## YAG (Y3Al5O12) (space group Ia-3d), Zr on Al's site, on the 16a site with 6 O neighbours at a mean 1.92 Å
DD-RSH-CAM results
distance from the Zr atom to its nearest neighbour, O (charge +1): 2.05 Å
displacement of the Zr atom from the lattice site (charge +1): 0.00 Å
distance from the Zr atom to its nearest neighbour, O (charge 0): 2.04 Å
displacement of the Zr atom from the lattice site (charge 0): 0.10 Å
distance from the Zr atom to its nearest neighbour, O (charge -1): 2.04 Å
displacement of the Zr atom from the lattice site (charge -1): 0.20 Å

## α-TeO$_2$ (space group P4$_1$2$_1$2), zirconium-on-tellurium substitution ($\mathrm{Zr_{Te}}$)
DFT-HSE06 results
remark: this charge state isn't settled
distance from the Zr atom to its nearest neighbour, O (charge +4): 2.07 Å
displacement of the Zr atom from the lattice site (charge +4): 0.92 Å
distance from the Zr atom to its nearest neighbour, O (charge +3): 2.06 Å
displacement of the Zr atom from the lattice site (charge +3): 0.91 Å
distance from the Zr atom to its nearest neighbour, O (charge 0): 1.92 Å
displacement of the Zr atom from the lattice site (charge 0): 0.01 Å

## ferroelectric LiNbO$_3$ (space group R3c), zirconium-on-lithium substitution ($\mathrm{Zr_{Li}}$)
DFT-r2SCAN results
distance from the Zr atom to its nearest neighbour, O (charge +3): 2.03 Å
displacement of the Zr atom from the lattice site (charge +3): 0.12 Å

## sinoite (Si$_2$ON$_2$), zirconium-on-silicon substitution ($\mathrm{Zr_{Si}}$)
DD-RSH-CAM results
distance from the Zr atom to its nearest neighbour, O (charge +1): 1.96 Å
displacement of the Zr atom from the lattice site (charge +1): 0.27 Å
distance from the Zr atom to its nearest neighbour, O (charge 0): 1.90 Å
displacement of the Zr atom from the lattice site (charge 0): 0.21 Å
distance from the Zr atom to its nearest neighbour, O (charge -1): 1.93 Å
displacement of the Zr atom from the lattice site (charge -1): 0.35 Å

## WO$_3$ (space group P2$_1$/c), zirconium-on-tungsten substitution ($\mathrm{Zr_{W}}$)
DD-RSH-CAM results
remark: this charge state isn't settled
distance from the Zr atom to its nearest neighbour, O (charge +2): 1.91 Å
displacement of the Zr atom from the lattice site (charge +2): 0.64 Å
distance from the Zr atom to its nearest neighbour, O (charge +1): 1.92 Å
displacement of the Zr atom from the lattice site (charge +1): 0.46 Å
distance from the Zr atom to its nearest neighbour, O (charge -2): 1.92 Å
displacement of the Zr atom from the lattice site (charge -2): 0.08 Å

## tetragonal perovskite BaTiO$_3$, zirconium-on-titanium substitution ($\mathrm{Zr_{Ti}}$)
DFT-HSE06 results
remark: the perfect host is probably unstable at 0 K; this charge state isn't settled
distance from the Zr atom to its nearest neighbour, O (charge +1): 2.01 Å
displacement of the Zr atom from the lattice site (charge +1): 0.08 Å
distance from the Zr atom to its nearest neighbour, O (charge 0): 2.01 Å
displacement of the Zr atom from the lattice site (charge 0): 0.07 Å

## alpha-Al2O3 (space group R-3c), Zr on Al's site
DD-RSH-CAM results
distance from the Zr atom to its nearest neighbour, O (charge -2): 2.10 Å
displacement of the Zr atom from the lattice site (charge -2): 0.19 Å
distance from the Zr atom to its nearest neighbour, O (charge -3): 2.11 Å
displacement of the Zr atom from the lattice site (charge -3): 0.27 Å

## bixbyite Y$_2$O$_3$, zirconium-on-yttrium substitution ($\mathrm{Zr_{Y}}$), Wyckoff 8a site, 6-fold coordinated by O, mean neighbour distance 2.28 Å
DFT-HSE06 results
distance from the Zr atom to its nearest neighbour, O (charge +1): 2.13 Å
displacement of the Zr atom from the lattice site (charge +1): 0.00 Å
distance from the Zr atom to its nearest neighbour, O (charge 0): 2.16 Å
displacement of the Zr atom from the lattice site (charge 0): 0.17 Å
distance from the Zr atom to its nearest neighbour, O (charge -1): 2.14 Å
displacement of the Zr atom from the lattice site (charge -1): 0.31 Å

## low quartz (SiO$_2$), zirconium-on-silicon substitution ($\mathrm{Zr_{Si}}$)
DD-RSH-CAM results
distance from the Zr atom to its nearest neighbour, O (charge -2): 1.91 Å
displacement of the Zr atom from the lattice site (charge -2): 0.57 Å

## B-Ta$_2$O$_5$ (space group C2/c), zirconium-on-tantalum substitution ($\mathrm{Zr_{Ta}}$)
DD-RSH-CAM results
distance from the Zr atom to its nearest neighbour, O (charge +1): 1.94 Å
displacement of the Zr atom from the lattice site (charge +1): 0.26 Å
distance from the Zr atom to its nearest neighbour, O (charge 0): 1.96 Å
displacement of the Zr atom from the lattice site (charge 0): 0.21 Å
distance from the Zr atom to its nearest neighbour, O (charge -1): 1.93 Å
displacement of the Zr atom from the lattice site (charge -1): 0.03 Å

## ferroelectric orthorhombic HfO$_2$, zirconium-on-hafnium substitution ($\mathrm{Zr_{Hf}}$)
DFT-HSE06 results
remark: this charge state isn't settled
distance from the Zr atom to its nearest neighbour, O (charge +2): 2.00 Å
displacement of the Zr atom from the lattice site (charge +2): 0.29 Å
distance from the Zr atom to its nearest neighbour, O (charge 0): 2.02 Å
displacement of the Zr atom from the lattice site (charge 0): 0.01 Å
distance from the Zr atom to its nearest neighbour, O (charge -4): 2.08 Å
displacement of the Zr atom from the lattice site (charge -4): 0.47 Å